{"compound": "α-cristobalite SiO2(101) with 4.9 single silanols per nm²", "system": "band of the Si-O stretch of O bonded to Hf and Si (mixed with the Hf-O stretch of O bonded to Hf and Si; one mode per cell) at the reacting site after the step O-HfI3* + H → O-HfI2* + HI (earlier: HfI4 binds at O-H and loses I as HI), 1.6 nm² cell", "method": "PBEsol", "remark": "such values missed their lab check in r2SCAN+rVV10; the product may have lower forms", "harmonic frequency [cm⁻¹]": 1003}